Calculated properties

Calculations on gaseous SbMe2(OiPr) (name: isopropoxodimethylantimony) with ωB97M-V//ωB97X-D3(BJ) (remark: the ion is at best metastable) yield a weight of Sb-centered 5p orbitals in the relaxed anion's excess-electron orbital of 69 %, a weight of O-centered 2p orbitals in the relaxed anion's excess-electron orbital of 11 %, a weight of H-centered 1s orbitals in the relaxed anion's excess-electron orbital of 4 %, a share of the attached electron's orbital in the relaxed anion not accounted for by the isolated atoms' occupied shells of 10 % and an RMS radius of the excess-electron orbital in the relaxed anion of 2.4 angstrom.